Computed values

Crystal, Space group, Method, Remark, Energy of mixing from GeC and SiC in the P-6m2 structure [meV/atom]
C6Ge5Si, P31m, WC, doubtful: it includes the strain energy of another functional's geometry, 0.137